[r²SCAN+rVV10] amorphous MoO3 with 4.1 OH per nm² (a model of molybdenum's native oxide), reaction Hf(NMe2)4 → Hf(NMe2)3* + NMe2* (Hf(NMe2)4 = tetrakis(dimethylamido)hafnium) at a full inhibitor layer of (dimethylamino)trimethylsilane (bound by SiMe3(NMe2) + H* → SiC3H9* + C2H7N; 2.7 per nm²), 1.46 nm² cell (remark: not checked against measurements; a surface atom is drawn up, over an unknown barrier; from a constrained structure, not a true saddle; one patch of a glass that a learned potential made): transition-state energy (relative to the separated reactants) = -0.20 eV, activation barrier (from the adsorbed state) = 0.60 eV, shift of the transition-state energy by the inhibitor (inhibited less uninhibited surface, each at its best site) = 1.06 eV